Calculated properties

Compound & Space group & System & Theory & Remark & Result \\
\hline
ordered Hf$_{0.75}$Zr$_{0.25}$Se$_2$ & P2/m & - & PBE+D3(BJ) & - & volume per atom 24 Å³/atom \\
Mo1 Nb1 & P2/m & (100) slab, film 9.3 angstroms in thickness & DFT (r2SCAN) & - & vacuum work function 3.7 eV \\
Sn2SSe & Pmn21 & (100) surface, 6.2 Å film & RPBE & - & ionisation energy 4.8 eV \\
MoSe2 & - & neutral Se-on-Mo antisite in a sheet, 36-atom cell & DFT (LDA) & - & ionisation energy 5.4 eV \\
Al1 In1 N5 Sc3 & I4mm & (110) slab, film 4.5 angstroms in thickness & MS2 & doubtful: it includes the strain energy of another functional's geometry & surface energy 1.1 J m⁻² \\
ordered InP$_{0.5}$As$_{0.5}$ & R3m & (11$\bar{2}$0) slab, film 4.2 angstroms in thickness & DFT (LDA) & - & CBM depth below vacuum 3.7 eV \\
C1 N1 Zr2 & R$\bar{3}$m & Hf atom occupying a Zr lattice site, 1 in every 14 substituted & SevenNet-0 (machine-learned potential) & - & substitution energy E$_{sub}$ -0.3 eV \\
Al3GaTe2SeS & - & sheet & DFT-PBEsol & doubtful & ionisation energy 5.6 eV \\
Cd1 Pb1 Se1 Te1 & R3m & (11$\bar{2}$0) slab, film 6.4 angstroms in thickness & DFT-PBE & - & CBM depth below vacuum 3.3 eV \\
AgCd & Pm-3m & (110) surface, 7.0 Å film & PW91 & doubtful & density of electronic states g(E) within roughly 0.2 eV on either side of the Fermi level 0.359 states/eV per atom \\
ordered Ge$_{0.5}$Si$_{0.5}$O$_2$ & I4$_1$md & (110) slab, film 4.3 angstroms in thickness & PBE+D3 & - & ionisation energy 8.7 eV \\
Br6 Cr1 V1 & - & two-dimensional structure & hybrid DFT (HSE06) & - & largest on-site spin moment 3.098 μB \\